First-principles data

We ran r²SCAN ΔSCF on r²SCAN+rVV10 geometries on a Ta atom (bonded to 5 Cl, and to N and 2 Ta of the surface) of intact adsorbed TaCl5 on clean, distorted cubic TaN(100) surface (surface coverage 0.65 nm⁻²) (remark: its lab check passed, but had no case like this; the thin slab distorts; the surface is metastable, as it has a lower form; the slab is probably too thin, so it may be 0.4 eV off; less sure for a transition metal in a compound) and found that its core-level Ta 4f7/2 binding-energy shift (relative to the substrate's own line) is -0.25 eV, its initial-state part of the Ta 4f7/2 shift (relative to the substrate's own line) is -0.24 eV and its final-state (screening) part of the Ta 4f7/2 shift (relative to the substrate's own line) is -0.01 eV.